{"formula": "GaAl5N3P3", "sg": "P3m1", "xc": "HSE06", "calculated band gap Eg [eV]": 0.19}
{"formula": "Mg2ScSn", "sg": "P4/mmm", "case": "+2.4% biaxial strain parallel to (001)", "xc": "SG4", "mean atomic volume [Å³ per atom]": 22.0}
{"formula": "MnNi5", "sg": "Cmmm", "xc": "HSE06", "heat of formation [eV/atom]": -0.20}
{"formula": "Cd4ZnSSe4", "sg": "R3m", "xc": "Stillinger-Weber (force field)", "remark": "without LO-TO splitting", "highest-frequency Γ mode without LO–TO splitting [1/cm]": 363}